Simulation summary

compound, space group, functional, result
Sc8CP3Te3, R-3m, DFT-r2SCAN, mean Bader basin volume (Sc) 12.4 Å³; mean Bader basin volume (C) 19.7 Å³; mean Bader basin volume (P) 32.0 Å³; mean Bader basin volume (Te) 40.4 Å³
trigonal Hg9O2F14, "P-3, #147", r2SCAN+rVV10, mean Bader basin volume (Hg) 18.5 Å³; mean Bader basin volume (O) 12.1 Å³; mean Bader basin volume (F) 13.4 Å³
Ca2ZnAs2, Ibam, DFT-r2SCAN, mean Bader basin volume (Ca) 14.7 Å³; mean Bader basin volume (Zn) 14.2 Å³; mean Bader basin volume (As) 37.4 Å³
tetragonal TaNb8, "I4/mmm, #139", DFT-r2SCAN, mean Bader basin volume (Ta) 19.2 Å³; mean Bader basin volume (Nb) 17.9 Å³
tetragonal Mg2VNi9, "P4/mmm, #123", DFT-r2SCAN, mean Bader basin volume (Mg) 4.8 Å³; mean Bader basin volume (V) 9.0 Å³; mean Bader basin volume (Ni) 13.1 Å³
Sr3Fe2RuO9, P4/mmm, r2SCAN+U, mean Bader basin volume (Sr) 15.6 Å³; mean Bader basin volume (Fe) 7.0 Å³; mean Bader basin volume (Ru) 9.4 Å³; mean Bader basin volume (O) 12.1 Å³
hexagonal YHg3, "P63/mmc, #194", DFT-r2SCAN, mean Bader basin volume (Y) 16.1 Å³; mean Bader basin volume (Hg) 25.8 Å³
orthorhombic CrZn3, "Cmcm, #63", DFT-r2SCAN, mean Bader basin volume (Cr) 12.7 Å³; mean Bader basin volume (Zn) 14.7 Å³
tetragonal LaMg2PtIn, "I4mm, #107", DFT-r2SCAN, mean Bader basin volume (La) 23.8 Å³; mean Bader basin volume (Mg) 7.9 Å³; mean Bader basin volume (Pt) 39.2 Å³; mean Bader basin volume (In) 41.0 Å³
orthorhombic LaZnIn2, "Cmcm, #63", DFT-r2SCAN, mean Bader basin volume (La) 24.7 Å³; mean Bader basin volume (Zn) 20.2 Å³; mean Bader basin volume (In) 27.2 Å³
tetragonal BaPtSi3, "I4mm, #107", DFT-r2SCAN, mean Bader basin volume (Ba) 22.8 Å³; mean Bader basin volume (Pt) 24.8 Å³; mean Bader basin volume (Si) 17.0 Å³
cubic ZrCo4Zn, "F-43m, #216", DFT-r2SCAN, mean Bader basin volume (Zr) 13.1 Å³; mean Bader basin volume (Co) 12.9 Å³; mean Bader basin volume (Zn) 13.3 Å³
monoclinic Ti3CTe3, "P21/m, #11", DFT-r2SCAN, mean Bader basin volume (Ti) 10.4 Å³; mean Bader basin volume (C) 15.3 Å³; mean Bader basin volume (Te) 34.1 Å³
hexagonal Cr3TeO8, "P63mc, #186", r2SCAN+U, mean Bader basin volume (Cr) 7.5 Å³; mean Bader basin volume (Te) 8.8 Å³; mean Bader basin volume (O) 13.0 Å³
orthorhombic RuRh5Pt6, "Immm, #71", DFT-r2SCAN, mean Bader basin volume (Ru) 13.1 Å³; mean Bader basin volume (Rh) 13.5 Å³; mean Bader basin volume (Pt) 15.6 Å³
orthorhombic Ba2Zn3In5, "Ibam, #72", DFT-r2SCAN, mean Bader basin volume (Ba) 28.4 Å³; mean Bader basin volume (Zn) 21.9 Å³; mean Bader basin volume (In) 28.4 Å³